First-principles data

According to r²SCAN+rVV10, amorphous Sn7Se74S19 (remark: a learned potential made the glass) has a mass density (ρ) of 3.950 g/cm^3, a Young's modulus (Y) of 11.281 GPa, a CN_avg of 2.153, an average distance between bonded atoms of 2.365 Å and a formation energy E_f of 0.025 eV/atom.

At the r²SCAN+rVV10 level, amorphous Sb33Te52Se15 (at.%) (remark: a learned potential made the glass) shows a mass density (ρ) of 5.726 g/cm^3, a Young's modulus (Y) of 19.645 GPa, a CN_avg of 2.630, an average distance between bonded atoms of 2.837 Å and a formation energy E_f of -0.026 eV/atom.

At the r²SCAN+rVV10 level, amorphous In73Sn27 oxide (remark: a learned potential made the glass) shows a mass density (ρ) of 6.83 g/cm^3.

At the r²SCAN+rVV10 level, amorphous Sb5Te22S73 (at.%) (remark: a learned potential made the glass) shows a mass density (ρ) of 3.344 g/cm^3, a Young's modulus (Y) of 14.161 GPa, a CN_avg of 2.147, an average distance between bonded atoms of 2.322 Å and a formation energy E_f of 0.092 eV/atom.

At the r²SCAN+rVV10 level, amorphous Al0.55La0.31Si0.14O1.22N0.23 (remark: a learned potential made the glass) shows a mass density (ρ) of 4.336 g/cm^3, a Young's modulus (Y) of 106.875 GPa, a mean cation coordination number of 5.076, an average distance between bonded atoms of 2.104 Å and a formation energy E_f of -3.050 eV/atom.

According to a learned potential, amorphous SiO2–Y2O3–Al2O3–Sc2O3 (62.1 mol% SiO2, 26.9 mol% Y2O3, 5.5 mol% Al2O3, 5.5 mol% Sc2O3) has a mass density (ρ) of 3.668 g/cm^3, an atomic number density of 74.612 atoms/nm³ and a mean cation coordination number of 5.212.

According to r²SCAN+rVV10, amorphous TiO2–Bi2O3 (80.2 mol% TiO2, 19.8 mol% Bi2O3) (remark: a learned potential made the glass) has a mass density (ρ) of 5.91 g/cm^3.

According to r²SCAN+rVV10, amorphous Hf77Al15Zr8 oxynitride with 42% N (remark: a learned potential made the glass) has a mass density (ρ) of 8.95 g/cm^3.

At the r²SCAN level, amorphous Fe67B27Ta6 (remark: a learned potential made the glass) shows a mass density (ρ) of 8.21 g/cm^3.

At the r²SCAN+rVV10 level, amorphous Al2O3–SrO (42.9 mol% Al2O3, 57.1 mol% SrO) (remark: a learned potential made the glass) shows a mass density (ρ) of 3.64 g/cm^3.

At the a learned potential level, amorphous SiO2–MgO (85 mol% SiO2, 15 mol% MgO) shows a mass density (ρ) of 2.268 g/cm^3, an atomic number density of 68.141 atoms/nm³ and a mean cation coordination number of 4.079.

According to r²SCAN+rVV10, amorphous Ge29Si24Sb16Te31 (at.%) (remark: a learned potential made the glass) has a mass density (ρ) of 4.99 g/cm^3.

According to r²SCAN+rVV10, amorphous Si85P15 oxide (remark: a learned potential made the glass) has a mass density (ρ) of 2.269 g/cm^3, a Young's modulus (Y) of 64.554 GPa, a mean cation coordination number of 4.036, an average distance between bonded atoms of 1.610 Å and a formation energy E_f of -2.844 eV/atom.

At the r²SCAN+rVV10 level, amorphous Si50Zn26Al24 oxide (remark: a learned potential made the glass) shows a mass density (ρ) of 3.128 g/cm^3, a Young's modulus (Y) of 79.595 GPa, a mean cation coordination number of 4.075, an average distance between bonded atoms of 1.757 Å and a formation energy E_f of -2.733 eV/atom.

According to r²SCAN+rVV10, amorphous Ge22As27Te51 (at.%) (remark: a learned potential made the glass) has a mass density (ρ) of 5.319 g/cm^3, a Young's modulus (Y) of 23.809 GPa, a CN_avg of 2.737, an average distance between bonded atoms of 2.615 Å and a formation energy E_f of 0.077 eV/atom.

According to r²SCAN, amorphous Ca70La30 (remark: a learned potential made the glass; some cells are partly ordered) has a mass density (ρ) of 2.78 g/cm^3.

At the r²SCAN level, amorphous Ni50W12B38 (at.%) (remark: a learned potential made the glass) shows a mass density (ρ) of 9.79 g/cm^3.

According to r²SCAN+rVV10, amorphous Ta2O5–SrO–ZrO2–SiO2 (41.8 mol% Ta2O5, 25.5 mol% SrO, 25.5 mol% ZrO2, 7.1 mol% SiO2) (remark: a learned potential made the glass) has a mass density (ρ) of 6.55 g/cm^3.

According to r²SCAN+rVV10, amorphous As5Te50Se45 (remark: a learned potential made the glass) has a mass density (ρ) of 5.17 g/cm^3.

At the r²SCAN+rVV10 level, amorphous Ti36Hf32Nb32 oxide (remark: a learned potential made the glass) shows a mass density (ρ) of 5.707 g/cm^3, a Young's modulus (Y) of 102.893 GPa, a mean cation coordination number of 5.824, an average distance between bonded atoms of 2.009 Å and a formation energy E_f of -3.263 eV/atom.

According to r²SCAN+rVV10, amorphous Si0.84Ca0.16O0.45N0.92 (remark: a learned potential made the glass) has a mass density (ρ) of 2.854 g/cm^3, a Young's modulus (Y) of 151.243 GPa, a mean cation coordination number of 4.296, an average distance between bonded atoms of 1.884 Å and a formation energy E_f of -1.709 eV/atom.

At the r²SCAN level, amorphous Fe52Co28B20 (remark: a learned potential made the glass) shows a mass density (ρ) of 7.678 g/cm^3, a CN_avg of 12.255, an average distance between bonded atoms of 2.456 Å and a formation energy E_f of 0.007 eV/atom.

At the r²SCAN+rVV10 level, amorphous Ge30P10S40Se20 (remark: a learned potential made the glass) shows a mass density (ρ) of 3.32 g/cm^3.

At the r²SCAN+rVV10 level, amorphous Zn63Hf28Ga9 oxide (remark: a learned potential made the glass) shows a mass density (ρ) of 6.883 g/cm^3, a Young's modulus (Y) of 105.116 GPa, a mean cation coordination number of 4.744, an average distance between bonded atoms of 2.013 Å and a formation energy E_f of -2.353 eV/atom.

According to r²SCAN+rVV10, amorphous In2O3–Ga2O3–WO3 (45.6 mol% In2O3, 29.8 mol% Ga2O3, 24.6 mol% WO3) (remark: a learned potential made the glass) has a mass density (ρ) of 6.429 g/cm^3, a Young's modulus (Y) of 92.279 GPa, a mean cation coordination number of 5.287, an average distance between bonded atoms of 2.035 Å and a formation energy E_f of -1.946 eV/atom.

According to r²SCAN, amorphous Ta63Zr37 (at.%) (remark: a learned potential made the glass) has a mass density (ρ) of 12.098 g/cm^3, a CN_avg of 12.557, an average distance between bonded atoms of 3.075 Å and a formation energy E_f of 0.182 eV/atom.

At the r²SCAN+rVV10 level, amorphous SiO2–Al2O3–TiO2 (67.4 mol% SiO2, 14.3 mol% Al2O3, 18.3 mol% TiO2) (remark: a learned potential made the glass) shows a mass density (ρ) of 2.641 g/cm^3, a Young's modulus (Y) of 82.308 GPa, a mean cation coordination number of 4.195, an average distance between bonded atoms of 1.704 Å and a formation energy E_f of -3.046 eV/atom.

At the r²SCAN+rVV10 level, amorphous In62Sn38 oxide (remark: a learned potential made the glass) shows a mass density (ρ) of 6.80 g/cm^3.

At the r²SCAN+rVV10 level, amorphous Sn15Ge14Te71 (at.%) (remark: a learned potential made the glass) shows a mass density (ρ) of 5.70 g/cm^3.

At the r²SCAN+rVV10 level, amorphous In19Ge13Se68 (at.%) (remark: a learned potential made the glass) shows a mass density (ρ) of 4.862 g/cm^3, a Young's modulus (Y) of 24.796 GPa, a CN_avg of 3.050, an average distance between bonded atoms of 2.555 Å and a formation energy E_f of -0.342 eV/atom.

According to r²SCAN+rVV10, amorphous ZnO–Ga2O3–SnO2–In2O3 (42.9 mol% ZnO, 18.2 mol% Ga2O3, 27.3 mol% SnO2, 11.7 mol% In2O3) (remark: a learned potential made the glass) has a mass density (ρ) of 6.047 g/cm^3, a Young's modulus (Y) of 105.789 GPa, a mean cation coordination number of 4.951, an average distance between bonded atoms of 2.021 Å and a formation energy E_f of -1.775 eV/atom.

At the a learned potential level, amorphous Al2O3–SiO2 (33.3 mol% Al2O3, 66.7 mol% SiO2) shows a mass density (ρ) of 2.465 g/cm^3, an atomic number density of 73.510 atoms/nm³ and a mean cation coordination number of 4.150.